amorphous HfO2 film on amorphous InGaZnO4, Zn atom (bonded to 3 O at 1.84 to 2.00 Å; 0.5 Å into the amorphous InGaZnO4 from the interface) in a stack by DFT-HSE06 (remark: one small model of the interface) -> ground-state intrinsic atomic orbital (IAO) charge on the zinc atom 1.50 e
amorphous Al2O3 film on amorphous InGaZn4O7, Zn atom (bonded to 5 O at 1.89 to 2.29 Å; 0.4 Å into the amorphous InGaZn4O7 from the interface) in a stack by DFT-HSE06 (remark: one small model of the interface) -> ground-state intrinsic atomic orbital (IAO) charge on the zinc atom 1.50 e